compound & symmetry & method & formation energy [eV per atom] \\
\hline
Ca2Pt4SnSi3 & P-4m2 & r2SCAN & -0.93 \\
Pd8InGe2 & C2/m, no. 12 & r2SCAN & -0.42 \\
Na3Pd3IrO8 & C2/m & r2SCAN & -1.01 \\
palladium monogermanide (PdGe) & P63/mmc, no. 194 & r2SCAN & -0.32 \\
CrPd7Cu4 & C2/m, no. 12 & r2SCAN & -0.08 \\
SrHfCl6 & R-3, no. 148 & r²SCAN+rVV10 & -2.44 \\
CoGaCrO4 & P4122, no. 91 & r²SCAN+U & -2.04 \\
LaPdAl & P-62m, no. 189 & r2SCAN & -0.83 \\